Computed values

Within r2SCAN with HSE06 band edges, the H_{i} defect in Rb3PdH5 (#127) (in equilibrium with the phases into which the crystal would decompose) is found to have a ΔH_f (E_F = E_VBM + E_g/2) of 0.96 eV.
The Ag_{Ga} defect in AgGaSiS4 (#82) (in the growth that favours it most) was studied in r2SCAN with HSE06 band edges, where its ΔH_f (E_F = E_VBM + E_g/2) equals 0.70 eV.